Calculated properties

| Crystal | Symmetry | System | Functional | Remark | Result |
|---|---|---|---|---|---|
| Mg₂LaAg | F-43m, cubic | neutral magnesium-on-lanthanum antisite defect, 64-atom simulation cell | r2SCAN meta-GGA | - | mean outward shift of the defect site's first shell of neighbours -0.334 Å; largest shift of a host atom 0.342 Å |
| Nb₂CuSn | P4/mmm, tetragonal | neutral copper-site vacancy, 32-atom simulation cell | HSE06 hybrid DFT | - | density of states within about 0.4 eV of the Fermi level 0.396 states/eV per atom |
| TiSiC₂ | P3m1, trigonal | (11-20) facet, 8.1 Å thin film | DFT (PBEsol) | - | ionization energy 4.4 eV |
| ZrPd₂Zn₂ | P4/mbm, tetragonal | - | DFT (PBEsol) | - | shear modulus (Hill average) 56.95 GPa; Young's modulus (Hill average) 152.0 GPa; elastic constant C11 221.2 GPa; elastic constant C12 141.8 GPa; elastic constant C13 95.81 GPa; elastic constant C33 268.8 GPa |
| Zn6S2SeTe3 | Cm | - | DFT (PBEsol) | - | hole mass (harmonic mean over directions) 0.215 m_e |
| RbKS | Pnma, orthorhombic | - | DFT (PBEsol) | - | volume 32 Å³/atom |
| A15 Nb3Sn | Pm-3n | La substituting for Nb, 1 in 24 | DFT (PBEsol) | - | density of states within about 0.4 eV of the Fermi level 1.104 states/eV per atom |
| Li2Ba2PSb | P-6m2 | - | DFT (PBEsol) | without LO-TO splitting | top optical phonon 387 cm-1 |
| Cd₅Zn₃S₇Se | P3m1, trigonal | substitutional iodine on the sulfur site (site 5 of 7), 1 of 21 replaced | DFT-LDA | doubtful: it includes the strain energy of another functional's geometry | substitution energy 1.3 eV |
| LaZnSi | P6₃/mmc, hexagonal | (11-20) facet, 6.3 Å thin film | HSE06 hybrid DFT | - | density of states within about 0.2 eV of the Fermi level 0.464 states/eV per atom |
| Sr₂CaAu | Pnma, orthorhombic | (010) facet, 20.6 Å thin film | HSE06 hybrid DFT | - | theoretical band gap 0.0 eV |
| TaVPd2 | P4mm | - | PET-OMat-S (machine-learned potential) | - | energy of mixing from TaPd and VPd in the P4/nmm structure 5.058 meV/atom |
| rutile-type SiO₂ | - | substitutional hydrogen on the oxygen site, with 6.25% hydrogen | r2SCAN meta-GGA | - | net spin moment of the cell 1 μB; largest spin moment on one atom 0.206 μB |
| MgV₂O₂F₆ | C2, monoclinic | neutral oxygen self-interstitial, 33-atom simulation cell | HSE06 hybrid DFT | - | theoretical gap between filled and empty levels 3.030 eV; net spin moment of the cell 6 μB; largest spin moment on one atom 0.919 μB |
| CrWN₂ | R3m, rhombohedral | (11-20) facet, 8.5 Å thin film | r2SCAN+rVV10 | not the ground state | density of states within about 0.2 eV of the Fermi level 0.204 states/eV per atom; spin polarisation near the Fermi level 57.96 %; largest spin moment on one atom 3.232 μB |
| Hf2Sn | I4/mmm | (001) surface, 4.8 Å film | r2SCAN meta-GGA | - | mean distance to the nearest neighbour 2.857 Å; distance between the film's outermost nuclei 2.813 Å; shortest distance between two atoms 2.813 Å |
| fcc Pd | - | tantalum on a lattice site, with 6.25% tantalum | r2SCAN meta-GGA | - | density of states within about 0.4 eV of the Fermi level 1.162 states/eV per atom |
| Hf2TiNbN4 | I-4m2 | - | MACE-MPA-0 (machine-learned potential) | - | elastic constant C44 83.49 GPa; Poisson's ratio (Hill average) 0.319; longitudinal speed of sound in a polycrystal 6.433 km/s; transverse speed of sound in a polycrystal 3.316 km/s; elastic Debye temperature 496.3 K |
| ZrPdSi | Pnma, orthorhombic | substitutional bismuth on the zirconium site, with 25% bismuth | r2SCAN meta-GGA | - | lattice constant a 6.762 Å; lattice constant b 3.959 Å; lattice constant c 7.715 Å; mean distance from the doped site to its 15 nearest neighbours 3.173 Å; change in volume per atom 4.863 % |
| MgZnGa | C2/m | (110) surface, 11.1 Å film | r2SCAN meta-GGA | - | work function 4.4 eV |
| Gd2S3-type Sc₂O₃ | Pnma, orthorhombic | (100) facet, 8.4 Å thin film | r2SCAN meta-GGA | - | electron affinity 3.5 eV |
| Nb₃Ru₄Cu | I4/mmm, tetragonal | - | HISS | - | density of states within about 0.2 eV of the Fermi level 0.156 states/eV per atom |
| K2HgTe2 | Ibam | Bi substituting for Te, 1 in 12 | DFT (PBEsol) | - | net spin moment of the cell 1 μB; largest spin moment on one atom 0.337 μB |
| CsKAgSb | P2₁/m, monoclinic | neutral antimony-site vacancy, 32-atom simulation cell | DFT (PBEsol) | doubtful | net spin moment of the cell 0.250 μB; largest spin moment on one atom 0.012 μB |
| YF3 | P-3c1 | (0001) surface, 10.4 Å film | HSE06 hybrid DFT | - | theoretical band gap 9.2 eV |
| Sc₂Pd₂Ge | C2/c, monoclinic | (100) facet, 8.5 Å thin film | r2SCAN meta-GGA | - | mean distance to the nearest neighbour 2.607 Å; distance between the film's outermost nuclei 6.746 Å; shortest distance between two atoms 2.563 Å |
| MnCr₂GeTe₆ | R3, rhombohedral | substitutional tin on the chromium site (site 1 of 2), 1 of 6 replaced | r2SCAN meta-GGA | - | density of states within about 0.4 eV of the Fermi level 0.354 states/eV per atom; spin polarisation near the Fermi level 52.95 %; net spin moment of the cell 24.27 μB; largest spin moment on one atom 3.730 μB |
| inverse Heusler Fe2CoSi | F-43m | Rh substituting for Co, 1 in 8 | MS0 | - | density of states within about 0.4 eV of the Fermi level 0.340 states/eV per atom; spin polarisation near the Fermi level 74.24 %; net spin moment of the cell 40 μB; largest spin moment on one atom 2.716 μB |
| Y₄ZnAl₃ | P4/mmm, tetragonal | substitutional hafnium on the yttrium site (next to 4 Al and 4 Zn), with 12.5% hafnium | r2SCAN+SOC | - | density of states within about 0.4 eV of the Fermi level 0.461 states/eV per atom |
| SrMgZn | P4/nmm, tetragonal | (100) facet, 9.0 Å thin film | r2SCAN meta-GGA | - | surface energy 0.7 J/m2 |
| CrMnAl2 | - | (110) film, about 10 Å thick | WC | - | density of states within about 0.2 eV of the Fermi level 0.670 states/eV per atom |
| beta-Ti₃Au | Pm-3n, cubic | substitutional silicon on the gold site, 1 of 8 replaced | PBEsol+DMFT | - | largest lasting moment of a d shell in the paramagnet 0.205 μB; largest instantaneous moment of a d shell 1.667 μB |